Relaxed structures from a DFT study of randomly placed Si atoms on Co sites in Co2Si (Pnma); 3.1 per 100 lattice sites, or 5% of the Co sites, begun with parallel moments

They can include metastable forms, forms that only their symmetry keeps from distorting, and reference structures, such as a clean host or a free molecule. Many lattices were held, and may come from another functional. Learned potentials proposed many of the starting structures, and made any amorphous part.

A periodic cell (122 Co and 70 Si atoms, net moment 25.9 μB), relaxed in PBEsol with the lattice free:
192
Lattice="-9.6555 -3.6564 -6.9934 -9.6983 3.6477 7.0571 0.0281 10.9613 -7.0281" pbc="T T T"
Co -11.871 8.213 -12.038
Co -7.023 8.219 -12.042
Si -8.186 6.373 -11.266
Co -10.466 6.39 -10.972
Co -8.759 4.522 -10.052
Co -13.639 8.207 -10.06
Co -8.809 8.233 -10.078
Si -11.076 4.566 -9.759
Si -11.089 8.221 -9.772
Si -6.241 8.227 -9.796
Co -12.245 6.381 -9
Co -7.431 6.428 -8.997
Co -9.846 6.42 -8.558
Co -4.991 6.439 -8.63
Co -7.535 2.521 -8.45
Co -9.924 2.776 -8.495
Co -9.841 10.032 -8.52
Co -14.662 10.055 -8.518
Co -4.994 10.054 -8.536
Si -13.52 4.556 -7.8
Si -8.73 4.637 -7.793
Si -13.487 8.216 -7.764
Si -3.814 8.224 -7.779
Si -8.979 0.842 -7.735
Si -8.672 8.212 -7.744
Co -6.401 4.6 -7.499
Co -6.392 8.222 -7.473
Co -16.077 8.256 -7.467
Co -11.297 0.904 -7.422
Co -11.245 4.572 -7.443
Co -11.211 8.205 -7.449
Co -13.009 2.725 -6.57
Co -12.877 6.381 -6.58
Co -8.043 6.383 -6.551
Co -3.217 6.365 -6.618
Co -3.232 10.05 -6.571
Co -7.987 -0.848 -6.539
Si -5.742 2.791 -6.543
Si -15.436 6.4 -6.484
Co -12.885 10.037 -6.544
Co -8.051 10.029 -6.521
Co -17.735 10.057 -6.502
Si -5.726 6.377 -6.412
Si -8.202 2.748 -6.331
Si -5.766 10.013 -6.265
Si -0.939 10.062 -6.286
Si -10.68 -0.909 -6.209
Si -10.813 2.731 -6.184
Si -10.591 6.373 -6.241
Si -15.461 10.026 -6.238
Si -10.607 10.043 -6.248
Co -4.578 4.465 -5.638
Co -9.469 -2.716 -5.472
Co -9.457 0.983 -5.457
Co -9.416 4.463 -5.486
Co -14.304 4.656 -5.497
Co -4.615 8.139 -5.506
Co -14.297 8.156 -5.516
Co -9.431 8.208 -5.456
Co -2.187 8.254 -5.075
Co -11.909 0.913 -4.994
Co -6.985 1.187 -5.006
Co -11.881 4.528 -5.023
Co -16.673 4.703 -4.967
Co -11.851 8.254 -5.046
Co -11.881 11.882 -5.003
Co -7.054 11.858 -5.005
Co -6.948 4.43 -4.872
Co -16.674 8.098 -4.938
Co -6.976 8.057 -4.939
Si -8.187 -0.877 -4.26
Si -8.289 6.333 -4.289
Si -3.146 6.368 -4.309
Si -3.39 10.028 -4.262
Si -13.055 -0.921 -4.202
Si -13.097 2.747 -4.238
Si -17.983 6.395 -4.241
Si -12.779 6.4 -4.239
Si -13.043 10.038 -4.228
Si -8.193 10.01 -4.235
Si -5.45 2.732 -4.052
Si -15.174 6.427 -4.086
Si -3.043 2.764 -4.023
Co -0.838 6.39 -3.954
Co -5.666 10.015 -3.987
Co -10.491 -0.919 -3.929
Co -5.701 -0.872 -3.906
Co -10.544 2.742 -3.886
Si -8.292 2.737 -3.922
Co -15.361 2.762 -3.903
Co -10.498 6.384 -3.916
Si -5.541 6.372 -3.93
Co -15.342 10.005 -3.944
Co -10.481 10.035 -3.931
Co -4.116 4.59 -3.159
Co -4.063 0.985 -3.113
Co -13.708 4.634 -3.101
Co -4.02 8.149 -3.113
Co -13.667 8.174 -3.13
Co -13.673 0.909 -3.014
Co -8.836 0.85 -2.976
Co -18.459 4.594 -2.978
Co -8.842 4.608 -2.971
Co -8.824 8.197 -3.036
Co -13.652 11.884 -3.027
Co -8.829 11.858 -3.025
Si -16.065 4.572 -2.775
Si -6.261 11.875 -2.77
Si -15.941 0.913 -2.703
Si -11.128 0.893 -2.717
Si -11.138 4.586 -2.672
Si -1.405 4.56 -2.725
Si -16.066 8.228 -2.683
Si -11.106 8.206 -2.707
Si -6.323 8.292 -2.677
Si -11.105 11.878 -2.741
Si -6.355 0.879 -2.641
Si -6.424 4.5 -2.577
Co -12.3 2.736 -1.954
Co -7.473 6.418 -1.967
Co -2.638 6.379 -2
Co -12.259 10.044 -1.972
Co -7.452 10.085 -1.956
Co -7.458 -0.958 -1.921
Co -12.279 -0.925 -1.933
Co -17.127 2.722 -1.92
Co -2.631 2.748 -1.866
Co -7.531 2.686 -1.778
Co -14.884 6.419 -1.796
Co -12.403 6.405 -1.812
Co -5.125 2.739 -1.602
Co -5.094 6.378 -1.593
Co -4.997 10.045 -1.608
Co -9.902 2.737 -1.455
Co -0.218 2.668 -1.521
Co -9.88 6.399 -1.512
Co -9.848 10.048 -1.503
Co -9.85 13.718 -1.505
Co -14.75 2.802 -1.43
Si -13.458 4.54 -0.875
Si -13.578 8.258 -0.866
Si -3.887 0.926 -0.766
Si -3.931 4.555 -0.803
Si -18.348 0.917 -0.656
Si -13.543 0.921 -0.705
Si -8.737 0.885 -0.653
Si -8.717 4.565 -0.667
Si -8.699 8.222 -0.722
Si -8.708 11.897 -0.717
Co -16.077 0.922 -0.394
Co -11.266 0.912 -0.41
Co -6.432 0.905 -0.38
Co -1.61 0.914 -0.441
Si -16.208 4.343 -0.364
Co -11.238 4.626 -0.355
Co -6.43 4.573 -0.355
Co -11.255 8.177 -0.398
Co -6.422 8.172 -0.436
Co -11.236 11.878 -0.434
Co -12.941 2.748 0.489
Co -3.31 2.752 0.485
Si -12.745 6.402 0.545
Co -8.046 6.393 0.491
Co -8.077 10.061 0.451
Co -8.117 2.726 0.569
Si -10.671 2.738 0.808
Si -5.818 2.731 0.78
Si -10.348 6.404 0.788
Si -5.774 6.412 0.802
Si -10.645 10.048 0.771
Si -15.367 2.605 0.941
Co -14.334 4.7 1.307
Co -4.663 0.901 1.548
Co -14.294 0.827 1.61
Co -9.501 0.899 1.596
Co -9.476 4.529 1.611
Co -4.668 4.563 1.569
Co -9.44 8.271 1.578
Co -9.466 11.878 1.561
Co -11.931 4.605 2.028
Co -7.074 4.562 2.036
Co -11.868 8.141 1.991
Si -13.105 2.772 2.795
Si -8.169 6.429 2.783
Si -8.226 2.731 2.851
Co -10.518 2.745 3.106
Co -5.681 2.742 3.081
Co -10.432 6.404 3.121
Co -8.856 4.584 4.005
Si -11.135 4.568 4.3
Co -7.456 2.747 5.079
Co -12.305 2.755 5.069

A periodic cell (122 Co and 70 Si atoms, net moment 3.2 μB), relaxed in PBEsol with the lattice free:
192
Lattice="4.8232 -10.9692 0.0345 9.6442 7.3119 0.0633 0.094 -0.0027 14.0439" pbc="T T T"
Co 11.289 -4.567 0.412
Co 6.474 2.747 0.388
Co 6.399 -8.238 0.519
Co 6.274 -0.976 0.545
Co 11.254 -0.979 0.505
Co 1.583 -0.928 0.499
Co 6.279 -4.475 0.551
Co 11.244 2.739 0.563
Si 3.84 -4.63 0.756
Si 8.611 -4.551 0.805
Si 3.825 -0.857 0.75
Si 3.859 2.751 0.769
Si 3.924 -8.193 0.877
Si 8.673 -0.979 0.902
Si 8.844 2.776 0.962
Si 8.823 6.373 0.953
Co 5.108 -10.039 1.627
Co 5.061 -6.38 1.61
Co 9.867 -6.384 1.57
Co 9.874 -2.789 1.587
Co 5.049 0.944 1.563
Co 9.919 0.868 1.605
Co 9.999 4.567 1.705
Si 5.134 -2.747 1.803
Co 12.349 -2.767 1.933
Co 7.526 0.927 1.901
Co 7.551 4.571 1.906
Co 7.456 -6.42 2.04
Co 2.791 -2.748 1.989
Co 2.655 0.903 2.032
Co 7.429 -2.742 2.079
Co 12.294 0.91 2.09
Si 11.15 -4.582 2.745
Si 6.333 2.758 2.717
Si 6.333 -8.233 2.848
Si 1.562 -0.935 2.829
Si 11.161 -0.945 2.82
Si 6.417 -4.64 2.926
Si 6.444 -0.831 2.89
Si 11.191 2.749 2.89
Co 4.052 -8.215 3.124
Co 4.105 -4.59 3.092
Co 8.862 -4.573 3.1
Co 4.132 -0.909 3.065
Co 8.873 -0.903 3.144
Co 4.048 2.738 3.069
Co 8.886 2.749 3.169
Co 8.906 6.359 3.163
Co 5.72 -10.066 4.048
Co 5.692 -6.418 4.048
Co 10.561 -6.395 3.978
Co 10.534 -2.767 3.989
Co 5.742 -2.737 4.025
Co 10.563 0.894 4.049
Co 5.721 0.958 3.982
Co 10.567 4.557 4.095
Si 13.061 -2.756 4.175
Si 3.413 -6.414 4.307
Si 8.267 -6.406 4.293
Si 3.452 -2.742 4.322
Si 8.262 -2.747 4.317
Si 3.445 0.907 4.28
Si 8.266 0.921 4.307
Si 8.261 4.576 4.315
Co 7.106 -8.225 5.117
Co 2.3 -4.576 5.088
Co 7.11 -4.587 5.132
Co 11.942 -4.52 5.078
Co 11.942 -1.011 5.12
Co 2.286 -0.918 5.091
Co 7.108 -0.898 5.11
Co 7.115 2.749 5.056
Co 4.701 -4.589 5.547
Co 9.517 -4.604 5.497
Co 4.704 -0.932 5.513
Co 9.506 -0.868 5.547
Co 4.713 2.76 5.466
Co 4.662 -8.347 5.641
Co 9.532 2.737 5.567
Co 9.479 6.517 5.651
Si 6.003 -10.05 6.328
Si 5.832 -6.428 6.328
Si 10.713 -6.385 6.293
Si 10.443 -2.73 6.308
Si 5.859 0.915 6.292
Si 5.808 -2.759 6.351
Si 10.7 0.906 6.353
Si 10.656 4.579 6.374
Co 3.325 -6.423 6.605
Co 8.137 -6.4 6.61
Co 3.3 -2.76 6.615
Co 8.083 -2.71 6.61
Si 12.854 -2.73 6.648
Co 3.374 0.887 6.588
Co 8.123 0.924 6.608
Co 8.142 4.586 6.596
Co 11.301 -4.51 7.469
Co 11.309 -0.96 7.515
Co 1.643 -0.926 7.516
Co 6.433 -0.914 7.52
Co 6.46 2.753 7.477
Co 6.547 -8.219 7.583
Co 6.52 -4.564 7.565
Co 11.303 2.726 7.566
Si 8.823 -4.504 7.717
Si 4.037 2.694 7.685
Si 3.93 -4.597 7.816
Si 3.918 -0.936 7.807
Si 8.705 -0.896 7.837
Si 8.737 2.741 7.813
Si 3.978 -8.13 7.906
Si 8.781 6.315 7.897
Co 5.075 -10.046 8.54
Co 9.861 -6.381 8.54
Co 5.057 -2.761 8.597
Co 9.874 -2.725 8.612
Co 5.053 0.91 8.592
Co 9.89 0.908 8.608
Co 9.914 4.522 8.638
Co 5.206 -6.367 8.685
Si 7.564 -6.398 8.839
Co 2.653 -2.761 9.035
Co 12.331 -2.748 8.962
Co 2.639 0.895 9.021
Co 7.452 0.932 8.994
Co 7.448 4.577 8.984
Co 7.455 -2.731 9.054
Co 12.298 0.905 9.086
Si 11.069 -4.559 9.775
Si 1.514 -0.936 9.824
Si 6.322 -0.884 9.829
Si 11.131 -0.935 9.829
Si 6.231 2.761 9.77
Si 6.27 -8.284 9.904
Si 6.271 -4.54 9.908
Si 11.145 2.731 9.887
Co 3.884 2.835 10.037
Co 4.032 -8.217 10.147
Co 4.019 -4.594 10.137
Co 8.715 -4.638 10.076
Co 4.031 -0.912 10.113
Co 8.852 -0.933 10.141
Co 8.873 2.747 10.1
Co 8.887 6.395 10.121
Co 10.473 -6.378 10.986
Co 10.473 -2.771 11.014
Co 5.687 -2.691 11.001
Co 5.673 0.945 10.995
Co 5.649 -10.095 11.06
Co 5.614 -6.407 11.114
Co 10.507 0.887 11.056
Si 8.2 4.574 11.142
Co 10.499 4.557 11.086
Si 12.997 -2.77 11.181
Si 8.206 0.937 11.157
Si 3.345 -6.427 11.318
Si 3.408 -2.745 11.3
Si 8.196 -2.727 11.339
Si 3.394 0.932 11.272
Si 8.237 -6.395 11.45
Co 7.105 2.782 12.019
Co 7.044 -8.224 12.12
Co 2.256 -4.579 12.103
Co 7.056 -4.575 12.123
Co 11.911 -4.581 12.054
Co 11.885 -1.015 12.134
Co 2.249 -0.916 12.096
Co 7.08 -0.784 12.153
Co 9.453 -4.549 12.533
Co 4.654 -0.938 12.538
Co 4.648 2.742 12.482
Co 4.671 -4.56 12.566
Co 4.616 -8.406 12.651
Co 9.427 -0.723 12.69
Co 9.431 2.746 12.744
Co 9.414 6.342 12.746
Si 5.861 -2.73 13.225
Si 5.926 -10.101 13.339
Si 10.428 -6.39 13.328
Si 10.41 -2.701 13.325
Si 5.652 0.913 13.324
Si 5.82 -6.414 13.38
Si 10.82 0.922 13.352
Si 10.752 4.557 13.367
Co 3.378 -6.466 13.613
Si 12.807 -2.78 13.635
Co 3.317 -2.745 13.608
Co 3.31 0.941 13.606
Si 8.043 0.971 13.623
Si 7.978 4.562 13.58
Co 8.089 -6.388 13.695
Co 8.087 -2.707 13.659

A periodic cell (122 Co and 70 Si atoms, net moment 23.1 μB), relaxed in PBEsol with the lattice free:
192
Lattice="-9.6359 -7.3295 -0.0242 -9.6472 7.3442 -0.0208 -0.0326 -0.0032 -14.0223" pbc="T T T"
Co -12.916 2.694 -13.651
Co -12.944 -4.589 -13.639
Co -17.741 -0.966 -13.633
Co -3.257 -1.005 -13.565
Co -12.897 -0.794 -13.642
Co -8.019 2.862 -13.614
Co -8.242 -4.505 -13.52
Co -8.262 -1.004 -13.482
Si -10.692 -4.65 -13.346
Si -5.884 -0.905 -13.297
Si -15.545 2.771 -13.285
Si -10.654 6.399 -13.296
Si -10.655 -0.894 -13.24
Si -15.445 -0.791 -13.193
Si -10.629 2.836 -13.198
Si -5.764 2.712 -13.116
Co -14.298 -2.719 -12.634
Co -9.484 -6.441 -12.502
Co -4.674 -2.763 -12.519
Co -4.623 0.86 -12.496
Co -14.283 0.993 -12.502
Co -9.444 0.974 -12.541
Co -9.456 4.618 -12.467
Si -9.405 -2.787 -12.299
Co -11.795 -2.732 -12.103
Co -16.721 0.912 -12.066
Co -11.822 0.937 -12.124
Co -7.043 0.925 -12.114
Co -11.89 4.583 -12.063
Co -7.013 4.618 -12.067
Co -7.094 -2.748 -12.01
Co -2.24 0.912 -12.048
Si -13.014 -4.571 -11.318
Si -17.857 -0.913 -11.295
Si -13.003 -0.895 -11.33
Si -3.391 -0.927 -11.26
Si -13.035 2.761 -11.319
Si -8.182 2.773 -11.297
Si -8.105 -4.647 -11.162
Si -8.085 -0.843 -11.158
Co -10.43 -4.586 -11.028
Co -15.272 -0.905 -10.976
Co -10.402 -0.887 -11.002
Co -5.671 -0.917 -10.978
Co -15.325 2.76 -10.989
Co -10.464 2.752 -10.965
Co -10.5 6.423 -10.989
Co -5.655 2.761 -10.922
Co -8.828 -6.438 -10.054
Co -4.004 -2.761 -10.088
Co -13.599 -2.735 -10.13
Co -8.811 -2.745 -10.109
Co -13.62 0.932 -10.109
Co -3.995 0.918 -10.076
Co -8.803 0.959 -10.067
Co -8.806 4.582 -10.07
Si -11.106 -2.741 -9.795
Si -6.264 -2.746 -9.755
Si -15.903 0.923 -9.796
Si -11.09 0.924 -9.812
Si -6.28 0.915 -9.789
Si -1.465 0.916 -9.79
Si -11.086 4.591 -9.797
Si -6.259 4.599 -9.776
Co -12.239 -4.585 -9.038
Co -17.067 -0.906 -9.027
Co -12.24 -0.898 -9.038
Co -7.43 -0.909 -8.95
Co -2.612 -0.93 -9
Co -12.245 2.766 -9.035
Co -7.417 2.758 -8.994
Co -7.431 -4.587 -8.948
Co -9.844 -4.575 -8.554
Co -14.642 -0.901 -8.583
Co -9.841 -0.918 -8.557
Co -5.001 2.749 -8.558
Co -14.652 2.764 -8.608
Co -9.824 2.763 -8.559
Co -9.841 6.426 -8.566
Co -5.018 -0.922 -8.546
Si -8.666 -2.743 -7.872
Si -3.847 -2.752 -7.782
Si -13.515 -2.74 -7.815
Si -13.497 0.935 -7.805
Si -8.673 0.903 -7.757
Si -3.87 0.906 -7.764
Si -8.676 4.599 -7.771
Si -8.688 -6.402 -7.745
Co -11.249 -2.747 -7.502
Co -6.424 -2.726 -7.464
Co -16.057 0.906 -7.513
Co -6.393 0.902 -7.483
Co -1.605 0.882 -7.494
Co -11.228 0.963 -7.53
Co -11.219 4.592 -7.499
Co -6.388 4.602 -7.496
Co -12.899 -4.571 -6.615
Co -17.706 -0.902 -6.605
Co -12.904 -0.912 -6.613
Co -3.26 -0.93 -6.568
Co -12.88 2.764 -6.619
Co -8.062 2.756 -6.586
Co -8.197 -4.495 -6.507
Co -8.19 -0.995 -6.5
Si -15.49 2.762 -6.453
Si -10.659 -0.848 -6.355
Si -10.663 -4.645 -6.337
Si -15.422 -0.888 -6.312
Si -5.825 -0.938 -6.263
Si -10.604 2.765 -6.298
Si -5.78 2.754 -6.331
Si -10.619 6.426 -6.299
Co -14.305 1.003 -5.558
Co -9.462 -6.419 -5.487
Co -4.661 -2.827 -5.52
Co -14.267 -2.74 -5.525
Co -9.459 0.932 -5.506
Co -4.653 0.913 -5.505
Co -9.463 4.599 -5.517
Si -9.383 -2.731 -5.329
Co -11.788 -2.732 -5.102
Co -11.872 0.882 -5.125
Co -7.068 0.913 -5.093
Co -11.868 4.624 -5.09
Co -7.059 4.608 -5.134
Co -2.25 0.901 -5.048
Co -16.666 1.031 -5.005
Co -7.031 -2.862 -4.92
Si -13.017 -4.572 -4.327
Si -17.86 -0.898 -4.316
Si -13.044 -0.907 -4.307
Si -3.406 -0.945 -4.27
Si -12.792 2.757 -4.316
Si -8.181 2.773 -4.28
Si -8.27 -4.658 -4.162
Si -8.095 -0.865 -4.158
Co -10.522 -4.582 -3.989
Co -5.673 -0.959 -3.971
Co -10.414 -0.93 -4.02
Co -15.304 -0.837 -4.027
Co -5.691 2.744 -4.014
Si -15.191 2.757 -3.995
Co -10.452 2.777 -3.984
Co -10.502 6.415 -3.984
Co -13.704 1.003 -3.164
Co -13.699 -2.754 -3.072
Co -4.042 -2.818 -3.112
Co -8.838 -2.746 -3.103
Co -4.06 0.888 -3.055
Co -8.819 4.591 -3.094
Co -8.847 -6.463 -3.032
Si -11.091 0.914 -2.958
Co -8.79 0.966 -3.047
Si -6.355 4.664 -2.985
Si -6.382 0.872 -2.875
Si -11.137 -2.711 -2.757
Si -1.495 0.903 -2.782
Si -11.102 4.564 -2.781
Si -6.336 -2.681 -2.658
Si -15.996 0.838 -2.696
Co -12.29 -0.83 -2.062
Co -12.296 -4.593 -2.016
Co -7.479 -4.586 -1.972
Co -17.122 -0.981 -2.002
Co -2.634 -0.949 -2.008
Co -12.259 2.683 -2.025
Co -7.284 2.875 -1.967
Co -7.464 -0.864 -1.885
Si -4.966 2.693 -1.847
Co -14.764 2.775 -1.635
Co -9.888 6.428 -1.56
Co -9.86 -4.565 -1.549
Co -5.027 -0.952 -1.528
Co -14.771 -1.076 -1.443
Co -9.908 -0.727 -1.437
Co -9.886 2.56 -1.422
Si -8.703 -2.714 -0.864
Si -3.904 -2.801 -0.784
Si -13.337 -2.679 -0.781
Si -13.803 0.911 -0.848
Si -8.984 4.55 -0.787
Si -8.728 -6.414 -0.725
Si -3.781 0.804 -0.721
Si -8.42 0.945 -0.708
Co -11.163 -2.718 -0.475
Co -16.11 0.938 -0.452
Co -1.583 0.879 -0.473
Si -11.41 0.969 -0.505
Co -6.144 1.058 -0.536
Co -11.283 4.55 -0.488
Co -6.458 -2.751 -0.411
Si -6.6 4.668 -0.407
